Computed values

PdNiCuIn2 [P3m1] by PBEsol -> E_form -0.15 eV/atom
Hf5IrGa2 [Fmmm], neutral Xe in an interstitial position (Xe_i), 32-site supercell, all Δμ = 0 relative to the elemental phases by PET-OMat-S (machine-learned potential) -> formation energy E_f 6.41 eV
(100)-oriented NbCoP surface [Pnma], d_slab = 6.1 Å by PBEsol -> electron work function 4.74 eV
(10-10)-oriented LaIrAl surface [P-62m], d_slab = 12.2 Å by PBEsol -> calculated bandgap 0.00 eV